Simulation summary

When a recoiling B atom in BN in F-43m (bonded to 4 N, 184-atom cell at 0 K, kicked along [1 1 0.17], 28° from pointing at a bonded neighbour, on a line that passes 0.3 Å from the B atom 2.5 Å ahead, one trajectory after a recoil of 51.4 eV) is calculated with r²SCAN molecular dynamics, the residual B vacancy count is 1, the residual N vacancy count is 0.00, the number of displaced atoms remaining (interstitial, off-site or antisite) is 1, the N_repl (same-species replacements) is 0.00 and the final PKA displacement is 3.0 Å.